DFT results

- ordered K₁.₅Na₀.₅WO₃ (space group P-3): PBEsol formation energy from the elements -1.77 eV per atom